Simulation summary

r²SCAN+rVV10 predicts that a surface O atom (bonded to 2 Si, and to Hf of the adsorbate; 0.5 Å below the adsorbate-free surface's top heavy atom) beside intact adsorbed Hf(NEtMe)4 on dried a-SiO₂ slab with a free OH coverage of 1.4 nm⁻² and strained Si exposed at the surface (coverage = 0.69/nm2) (remark: one small patch, and a learned potential made the glass; the surface is metastable, as it has a lower form; at best metastable, as a reacted form is lower) has a min. O-Si bond distance of 1.65 Å, a maximum bond distance r_max(O–Si) of 1.91 Å and an interatomic distance of the O-Hf bond (substrate to adsorbate) of 2.28 Å. DFT (LDA) gives Al₀.₆₇Sc₀.₃₃N, layered hexagonal, buckling suppressed by constraint, Y dopant on 12.5% of cation sites (zero pressure, one Al₂₆Sc₁₆Y₆N₄₈ SQS) (remark: the same calculation in HSE06 missed its lab check) a calculated energy band gap (counting any defect levels) of 1.0 eV.